Calculated properties

Within harmonic transition-state theory on r2SCAN+rVV10//rev-vdW-DF2, the reaction Ni(Cp)* → Ni(cyclo[CCHCHCHCH])* + H* on Al/Ni-terminated NiAl(110) precovered with 3.2 I per nm² (0.94 nm² cell) (remark: the same calculation in rev-vdW-DF2 missed its lab check on clean surfaces' barriers; an adsorbate's ring lies on the surface, and has nearly left its metal; the barrier may be too high, as the path starts above the reactants' lowest state) is found to have a log10 of the backward rate constant in s⁻¹ (300 °C, per site at unit coverages) of 3.8.
the formation of Ta(NH2)(HF)F4* from Ta(NH3)F5* on the N-terminated (10-11) facet of ε-phase TaN was studied in harmonic transition-state theory on optB88-vdW//rev-vdW-DF2 (remark: the same calculation in rev-vdW-DF2 missed its lab check on barriers; the barrier may be far too high, as the path may not begin at the reactant's lowest pose; only an estimate, as no saddle converged), where its log10 of the backward rate constant in s⁻¹ (300 °C) equals -0.2.
Within harmonic transition-state theory on rev-vdW-DF2, the reaction of adsorbed H2O with adsorbed I to give adsorbed HI and adsorbed OH on Mo(321) pre-covered with 6.3 I atoms per nm² (surface cell area 1.11 nm²) (remark: this method missed its lab check on clean surfaces' barriers; an adsorbed state may be short-lived) is found to have a log10 of the backward rate constant in s⁻¹ (300 °C, per site at unit coverages) of 5.6.
the CHOH* → HCO* + H* step on the (101) face of Al/Cu-terminated θ-CuAl2 was studied in harmonic transition-state theory on rev-vdW-DF2 (remark: this method missed its lab check on barriers; the surface itself rearranges), where its log10 of the backward rate constant in s⁻¹ (300 °C, per site at unit coverages) equals 3.1.
Within harmonic transition-state theory on r2SCAN+rVV10//rev-vdW-DF2, the surface reaction MoCl4* + H* → MoCl3* + HCl* on the Si-terminated Mo5Si3(110) surface (remark: the same calculation in rev-vdW-DF2 missed its lab check on barriers; the barrier may be far too high, as the path may not begin at the reactant's lowest pose; the path may not begin at the reactant's pose; only an estimate, as no saddle converged; further bonds break past the saddle) is found to have a log10 of the backward rate constant in s⁻¹ (300 °C, per site at unit coverages) of -2.6.
Within harmonic transition-state theory on RPBE//rev-vdW-DF2, H loss from SiH4* to give SiH3* and H* on the Si-terminated (110) facet of Mo3Si already carrying 8.9 Si adatoms per nm² (surface cell area 1.35 nm²) is found to have a log10 of the backward rate constant in s⁻¹ (300 °C, per site at unit coverages) of 0.8 and a log10 of the reaction probability per collision from the gas (300 °C) of -7.8.
Within harmonic transition-state theory on RPBE//rev-vdW-DF2, HfBr4* + SiH3* → HfBr3* + SiH3Br* on Si-terminated HfSi(210), indexed in the b < c < a setting (remark: close to its periodic image, so may depend on the cell's size) is found to have a log10 of the backward rate constant in s⁻¹ (300 °C, per site at unit coverages) of 3.5.
the reaction SiH2I2* → SiH2I* + I* on Si-terminated PtSi(011) (axes b < a < c) precovered with 4.4 PF3 per nm² (1.58 nm² cell) was studied in harmonic transition-state theory on RPBE//rev-vdW-DF2 (remark: the layer rearranges into a lower form than its reference; an adsorbed state may be short-lived; the surface itself rearranges; the layer rearranges into a higher form than its reference, and a lower one may exist; the layer has a lower arrangement that the search missed; the search may have missed a lower arrangement of the layer), where its log10 of the backward rate constant in s⁻¹ (300 °C, per site at unit coverages) equals 2.8.
Within harmonic transition-state theory on r2SCAN+rVV10//rev-vdW-DF2, the reaction Al(CH3)3* → Al(CH3)2* + CH3* on Al-terminated γ-TiAl(110) precovered with 17.5 F per nm² (surface cell area 1.37 nm²) (remark: the same calculation in rev-vdW-DF2 missed its lab check on clean surfaces' barriers; the surface itself rearranges; the layer rearranges into a lower form than its reference; the layer has a lower arrangement that the search missed; the barrier may be too high, as the path starts above the reactants' lowest state; the search may have missed a lower arrangement of the layer; may include a further rebuilding of the surface; the slab's lower magnetic state isn't used) is found to have a log10 of the backward rate constant in s⁻¹ (300 °C, per site at unit coverages) of -4.6.
Within harmonic transition-state theory on r2SCAN+rVV10//rev-vdW-DF2, the reaction Ir(CH2CHCHCH2)(Cp)* → Ir(cyclo[CCHCHCHCH])(CH2CHCHCH2)* + H* on Ir(111) (remark: the same calculation in rev-vdW-DF2 missed its lab check on barriers; an adsorbate's ring lies on the surface, and has nearly left its metal) is found to have a log10 of the backward rate constant in s⁻¹ (300 °C, per site at unit coverages) of -20.1.
Within harmonic transition-state theory on RPBE//rev-vdW-DF2, the reaction of adsorbed H2O with adsorbed F to give adsorbed HF and adsorbed OH on Rh(111) pre-covered with 11.9 F atoms per nm² (surface cell area 1.01 nm²) (remark: an adsorbed state may be short-lived; the barrier may be too low, as DFT didn't follow the whole path) is found to have a log10 of the backward rate constant in s⁻¹ (300 °C, per site at unit coverages) of 1.8.
the reaction Zn(C2H5)(acac)* → Zn(C2H5)* + acac* on Pt(111) (acac: acetylacetonate) was studied in harmonic transition-state theory on RPBE//rev-vdW-DF2, where its log10 of the backward rate constant in s⁻¹ (300 °C, per site at unit coverages) equals 12.6 and its log10 of the reaction probability per collision from the gas (300 °C) equals -7.3.
H loss from N(CH3)2* to give CH3NCH2* and H* on the Al-terminated (110) facet of Al3Ta already carrying 17.2 Al adatoms per nm² (surface cell area 1.4 nm²) was studied in harmonic transition-state theory on optB88-vdW//rev-vdW-DF2 (remark: the same calculation in rev-vdW-DF2 missed its lab check on clean surfaces' barriers; the surface itself rearranges; the barrier may be too high, as the path starts above the reactants' lowest state; the saddle has no imaginary mode on a rigid slab), where its log10 of the backward rate constant in s⁻¹ (300 °C, per site at unit coverages) equals 5.1.
Within harmonic transition-state theory on r2SCAN+rVV10//rev-vdW-DF2, CH2CH(CH2)NC(CH2)NC(CH2)CH2* dissociation to CH2C(CH2)NC(CH2)N* and CH2CHCH2* on the mixed Ni/Si termination of NiSi(010) (b < a < c setting) (remark: the same calculation in rev-vdW-DF2 missed its lab check on barriers; the surface itself rearranges) is found to have a log10 of the backward rate constant in s⁻¹ (300 °C, per site at unit coverages) of 4.9.
the reaction SiH3Cl* → SiH2Cl* + H* on Si-terminated IrSi(011) (axes b < a < c) precovered with 19.1 Ir per nm² (1.57 nm² cell) was studied in harmonic transition-state theory on rev-vdW-DF2 (remark: this method missed its lab check on clean surfaces' barriers; an adsorbed state may be short-lived; the saddle is mainly another motion than the bond's breaking), where its log10 of the backward rate constant in s⁻¹ (300 °C, per site at unit coverages) equals -5.3.
Within harmonic transition-state theory on RPBE//rev-vdW-DF2, adsorbed CH2C(CH2)N → adsorbed CH2C(CH)N + adsorbed H on η2-CuAl(001) with Al/Cu termination, lattice axes labelled so that b < c < a (remark: the surface itself rearranges) is found to have a log10 of the backward rate constant in s⁻¹ (300 °C, per site at unit coverages) of 5.2.
Within harmonic transition-state theory on rev-vdW-DF2, the reaction Ru(CH2CHCHCH2)(PhEt)* + O* → Ru(PhEt)* + CH2CHCHCH2O* on Ru(10-15) (PhEt: ethylbenzene) (remark: this method missed its lab check on barriers; an adsorbate's ring lies on the surface, and has nearly left its metal; only an estimate, as no saddle converged) is found to have a log10 of the backward rate constant in s⁻¹ (300 °C, per site at unit coverages) of -1.5.
Within harmonic transition-state theory on optB88-vdW//rev-vdW-DF2, the reaction NiCp(NO)* → Ni(NO)* + (Cp)* on Al-terminated Ni2Al3(10-11) (remark: the same calculation in rev-vdW-DF2 missed its lab check on barriers; a ligand is bound by another atom than usual; it probably has a faster way to split; no saddle, and the path may rise further) is found to have a log10 of the backward rate constant in s⁻¹ (300 °C, per site at unit coverages) of 5.2.
the reaction CoCp(CO)2* → Co(cyclo[CCHCHCHCH])(CO)2* + H* on Co(0001) was studied in harmonic transition-state theory on optB88-vdW//rev-vdW-DF2 (remark: the same calculation in rev-vdW-DF2 missed its lab check on barriers; a ligand is bound by another atom than usual; an adsorbate's ring lies on the surface, and has nearly left its metal; a lower path, on which other bonds change too, may exist), where its log10 of the backward rate constant in s⁻¹ (300 °C, per site at unit coverages) equals 4.8.
the reaction Ti(CH3)2Cp2* → Ti(CH3)2(Cp)* + (Cp)* on N/Ti-terminated TiN(100) was studied in harmonic transition-state theory on RPBE//rev-vdW-DF2 (remark: DFT didn't follow the whole path), where its log10 of the backward rate constant in s⁻¹ (300 °C, per site at unit coverages) equals -1.3 and its log10 of the reaction probability per collision from the gas (300 °C) equals -20.5.
the elementary step Mo(NH3)P* → MoP* + NH3* on the Mo/N termination of β-Mo2N(001) was studied in harmonic transition-state theory on optB88-vdW//rev-vdW-DF2 (remark: the same calculation in rev-vdW-DF2 missed its lab check on barriers; the program warned about an electronic state), where its log10 of the backward rate constant in s⁻¹ (300 °C, per site at unit coverages) equals 7.0.
the reaction C6H6* → cyclo[CCHCHCHCHCH]* + H* on Si-terminated tetragonal WSi2(112) precovered with 14.5 Si per nm² (surface cell area 1.24 nm²) was studied in harmonic transition-state theory on optB88-vdW//rev-vdW-DF2 (remark: the same calculation in rev-vdW-DF2 missed its lab check on clean surfaces' barriers; the surface itself rearranges; the layer rearranges into a lower form than its reference; the search may have missed a lower arrangement of the layer), where its log10 of the backward rate constant in s⁻¹ (300 °C, per site at unit coverages) equals -3.4.
Within harmonic transition-state theory on r2SCAN+rVV10//rev-vdW-DF2, the reaction Hf(CH3O)(MeCp)2(NH2)* → Hf(CH3OH)(MeCp)2(NH)* on Hf/N-terminated HfN(100) (remark: the same calculation in rev-vdW-DF2 missed its lab check on barriers; a pose with a barely broken bond is lower; the barrier may be far too high, as the path may not begin at the reactant's lowest pose) is found to have a log10 of the backward rate constant in s⁻¹ (300 °C) of 3.6.
H2* → 2 H* on aluminum/iridium-terminated IrAl(110) precovered with 4.9 iodine atoms per square nanometre (surface cell area 1.02 nm²) was studied in harmonic transition-state theory on optB88-vdW//rev-vdW-DF2 (remark: the same calculation in rev-vdW-DF2 missed its lab check on clean surfaces' barriers), where its log10 of the backward rate constant in s⁻¹ (300 °C, per site at unit coverages) equals -2.1 and its log10 of the reaction probability per collision from the gas (300 °C, if the layer doesn't block it) equals -11.4.
the reaction HCN* → CH* + N* on Sc/Si-terminated ScSi(010) (axes c < a < b) was studied in harmonic transition-state theory on r2SCAN+rVV10//rev-vdW-DF2 (remark: the same calculation in rev-vdW-DF2 missed its lab check on barriers; a lower minimum than the products' lies just after the saddle), where its log10 of the backward rate constant in s⁻¹ (300 °C, per site at unit coverages) equals 3.0.
Si2H6* → 2 SiH3* over Si-terminated tetragonal MoSi2(112) bearing 5.6 I atoms/nm² (surface cell area 1.24 nm²) was studied in harmonic transition-state theory on RPBE//rev-vdW-DF2 (remark: the surface itself rearranges; the barrier may be far too high, as the path may not begin at the reactant's lowest pose; the layer rearranges into a higher form than its reference, and a lower one may exist; the search may have missed a lower arrangement of the layer), where its log10 of the backward rate constant in s⁻¹ (300 °C, per site at unit coverages) equals -0.2.
the reaction CH3CHCH2* → CH2CHCH2* + H* on Al/Co-terminated CoAl(110) precovered with 6.6 AlCl per nm² (0.91 nm² cell) was studied in harmonic transition-state theory on RPBE//rev-vdW-DF2 (remark: an adsorbed state may be short-lived; the layer rearranges into a higher form than its reference, and a lower one may exist), where its log10 of the backward rate constant in s⁻¹ (300 °C, per site at unit coverages) equals 1.9.
the reaction NbHCp2* → NbCp2* + H* on Si-terminated NbSi2(10-12) was studied in harmonic transition-state theory on r2SCAN+rVV10//rev-vdW-DF2 (remark: the same calculation in rev-vdW-DF2 missed its lab check on barriers; an adsorbate's ring lies on the surface, and has nearly left its metal; the surface itself rearranges; the barrier may be far too high, as the path may not begin at the reactant's lowest pose), where its log10 of the backward rate constant in s⁻¹ (300 °C, per site at unit coverages) equals 3.3.
Within harmonic transition-state theory on optB88-vdW//rev-vdW-DF2, the SiBrI3* → SiBrI2* + I* elementary reaction on Si-terminated ZrSi2 ((021) facet, axes c < a < b) (remark: the same calculation in rev-vdW-DF2 missed its lab check on barriers; no saddle, as the path falls straight to the products) is found to have a log10 of the backward rate constant in s⁻¹ (300 °C, per site at unit coverages) of -1.7 and a log10 of the reaction probability per collision from the gas (300 °C) of 0.0.
Within harmonic transition-state theory on r2SCAN+rVV10//rev-vdW-DF2, the elementary step Al(CH3)3F* + RuF4* → Al(CH3)2F* + Ru(CH3)F4* on Al/Ru-terminated RuAl(110) (remark: the same calculation in rev-vdW-DF2 missed its lab check on barriers; the path may not begin at the reactant's pose; the slab's lower magnetic state isn't used; further bonds break past the saddle) is found to have a log10 of the backward rate constant in s⁻¹ (300 °C, per site at unit coverages) of -0.5.
dissociation of adsorbed Si3H8 into SiH3SiH2SiH2* and H* on the Ru/Si-terminated (110) surface of CsCl-type RuSi at an extra Si precoverage of 14.4 nm⁻² (surface cell area 0.97 nm²) was studied in harmonic transition-state theory on optB88-vdW//rev-vdW-DF2 (remark: the same calculation in rev-vdW-DF2 missed its lab check on clean surfaces' barriers; the surface itself rearranges), where its log10 of the backward rate constant in s⁻¹ (300 °C, per site at unit coverages) equals 1.7.